Calculated properties

compound; symmetry; case; method; formation enthalpy [eV]
rhombohedral Sc₄Cu₂GaAl; No. 166; neutral Al vacancy (V_Al), 32-atom supercell, elemental reference states; r²SCAN; 1.99
tetragonal RuNi₄Al₅; No. 83; neutral Al vacancy (V_Al) (14-fold site), 30-atom supercell, elemental reference states; GGA-PBEsol; 3.04